Simulation summary

## an S vacancy near the interface of amorphous Al2O3 on monolayer MoS2, 1.5 Å into the monolayer MoS2 from interface 1, at a site bonded to 3 Mo
HSE06+D3(BJ) results
remark: one site in one model; shallow levels aren't counted; a broken-symmetry spin state
equilibrium charge state at EF = E_VBM of monolayer MoS2: 1 e
net charge of the most stable defect state when the Fermi level is aligned with the CBM of the MoS2 monolayer: -2 e